DFT results

a shorted capacitor of polar (Pca21) Hf0.5Zr0.5O2 (001) between Ni(111) electrodes, 8 cation planes thick, ordered alloy, fcc Ni strained to fit the film, abrupt single-domain model, polarization counted from cubic fluorite, at the interface that the polarization points away from
functional: r²SCAN+rVV10
remark: not checked against measurements
areal density of contacts from the film's O to the electrode's Ni: 17.7 per nm²
shortest length of contacts from the film's O to the electrode's Ni: 1.89 Å
mean length of contacts from the film's O to the electrode's Ni: 1.97 Å
areal density of contacts from the film's Zr to the electrode's Ni: 15.1 per nm²
shortest length of contacts from the film's Zr to the electrode's Ni: 2.74 Å
mean length of contacts from the film's Zr to the electrode's Ni: 3.23 Å

metal–ferroelectric–metal stack (P4mm PbZr0.5Ti0.5O3 (001) film, NiAl (001) electrodes with Ni termination, short-circuited), 17 cation planes thick, ending in (Zr,Ti)O2, ordered alloy, CsCl-type NiAl strained to fit the film, abrupt single-domain model, at the interface that the polarization points toward
functional: r²SCAN+rVV10
remark: not checked against measurements
areal density of contacts from the film's O to the electrode's Ni: 12.6 per nm²
shortest length of contacts from the film's O to the electrode's Ni: 2.01 Å
mean length of contacts from the film's O to the electrode's Ni: 2.01 Å
areal density of contacts from the film's Ti to the electrode's Ni: 12.6 per nm²
shortest length of contacts from the film's Ti to the electrode's Ni: 2.63 Å
mean length of contacts from the film's Ti to the electrode's Ni: 2.63 Å